1. fluorinated MgO(111), with 13.1 bridging F per nm², recoil ejection of MgF3 from the surface, kick along the outward normal to the group MgF3 as a whole with ligands that it shared with its neighbours, which has 3 Mg-O and 6 F-Mg bonds to the surface and whose Mg lies 0.96 Å below the highest atom, 0.91 nm² cell at 0 K, one trajectory after a recoil of 19.11 eV: r²SCAN molecular dynamics change in MgF3 height from 0 to 8.02 fs 0.530 angstrom, change in MgF3 height from 0 to 16.02 fs 1.00 angstrom, change in MgF3 height from 0 to 25.92 fs 1.52 angstrom, change in MgF3 height from 0 to 36.05 fs 2.00 angstrom, change in MgF3 height from 0 to 47.77 fs 2.51 angstrom, change in MgF3 height from 0 to 61.13 fs 3.04 angstrom